Computed values

Formula; Symmetry; System; Functional; Remark; Result; expt.
ordered CdS0.5Se0.5; No. 156; +3% uniaxial deformation along [0001]; PBE; doubtful; mean electronic relative permittivity 7.476; -
wurtzite zinc telluride; -; -; PBE; doubtful; mean electronic relative permittivity 8.767; ZnTe (F-43m): electronic permittivity = 7.28 (300 K)
Ga2PAs; P3m1; -; PBEsol; doubtful; "mean electronic relative permittivity 11.71; long-wavelength refractive index (mean over directions) 3.421"; -
ordered MoSe1.25Te0.75; No. 6; -1% equibiaxial strain in (001); r2SCAN+D3(BJ)-ATM; doubtful; "mean electronic relative permittivity 13.65; long-wavelength refractive index (mean over directions) 3.694"; -
rock salt lithium bromide; No. 225; -; PBEsol; -; "mean electronic relative permittivity 3.543; long-wavelength refractive index (mean over directions) 1.882; birefringence (extraordinary less ordinary index) 0.000"; electronic permittivity = 3.17, refractive index = 1.784 (NaCl type, at 589 nm, 291 K)
lead(II) titanate; No. 155; -; PBE; doubtful; "mean electronic relative permittivity 8.161; long-wavelength refractive index (mean over directions) 2.857"; "PbTiO3 (P4mm): electronic permittivity = 6.25; PbTiO3 (tetragonal, P4mm): refractive index = 2.75 (at 589 nm)"
ordered In0.5Al0.5P; No. 156; +1% equibiaxial strain in (0001); PBE; doubtful; mean electronic relative permittivity 9.364; -
ScBN2; No. 156; fixed AlBN2 cell; PBE; -; mean electronic relative permittivity 8.269; -
chalcopyrite NaPN2; No. 122; -2.4% equibiaxial strain in (001); LDA; -; "mean electronic relative permittivity 4.021; long-wavelength refractive index (mean over directions) 2.005; birefringence (extraordinary less ordinary index) 0.022"; -
caesium silver bismuth bromide double perovskite; -; -2.25% axial strain along [111] at fixed cross-section; PBEsol; -; "mean electronic relative permittivity 5.594; long-wavelength refractive index (mean over directions) 2.365; birefringence (extraordinary less ordinary index) -0.005"; -
rock salt caesium hydride; No. 225; -; LDA; -; "mean electronic relative permittivity 3.606; long-wavelength refractive index (mean over directions) 1.899; birefringence (extraordinary less ordinary index) 0.000"; refractive index = 1.28 (at 589 nm)
Li3Cl2F; No. 139; -; PBE+D3(BJ); -; "mean electronic relative permittivity 2.682; long-wavelength refractive index (mean over directions) 1.638; birefringence (extraordinary less ordinary index) -0.043"; -
tin(IV) oxide; No. 137; -; PBEsol; doubtful; "mean electronic relative permittivity 5.628; long-wavelength refractive index (mean over directions) 2.372"; "SnO2 (P42/mnm): refractive index = 2 (mean index); SnO2 (rutile, P42/mnm): electronic permittivity = 4 (directional average)"
zinc blende Si0.5Ge0.5; -; +0.8% equibiaxial strain in (001); PBEsol; -; mean electronic relative permittivity 15.25; -
MgGeN2; P3m1; -; r2SCAN; doubtful; "mean electronic relative permittivity 5.429; long-wavelength refractive index (mean over directions) 2.330"; -
NaCl-type thallium monoiodide; -; -; r2SCAN; -; mean electronic relative permittivity 5.093; TlI (Cmcm): electronic permittivity = 7.7 (square of refractive index, labelled sodium D line)